Simulation summary

LDA predicts that Sc,P-codoped polar orthorhombic Hf₀.₅Zr₀.₅O₂ (Pca2₁) with 9.38% Sc and 9.38% P on the cation sites (σ = 0, Hf₁₃Zr₁₃Sc₃P₃O₆₄ SQS (one configuration), homogeneous P reversal through Pbcm, O anions traversing the metal planes) (remark: not checked against measurements) has an activation barrier for ferroelectric switching of 150.9 meV per formula unit, a relative energy of the reversed state (initial state = 0, dopants not redistributed) of -0.8 meV per formula unit and a spontaneous polarisation along c, taken as half the switched charge of 84.6 μC/cm².
PBEsol on HSE06 geometries predicts that a magnesium–nitrogen defect pair (Mg_Zr–N_O) in monoclinic ZrO₂ (charge 0, spin 1/2, on the O site with 3 Zr at a mean 2.09 Å, about C1 symmetry, nucleus: O with 1 N at 1.37 Å, 1 Mg at 2.16 Å and 1 Zr at 2.22 Å, 1.37 Å from the atom with the most spin) has an isotropic hyperfine parameter a for ¹⁷O of -7.88 MHz, an axial component of the ¹⁷O hyperfine tensor, (A∥ − A_iso)/2 of -33.9 MHz, a ¹⁷O quadrupolar coupling constant C_Q of -11.2 MHz and a spin density integrated over the atom's Voronoi cell of 0.200 electrons.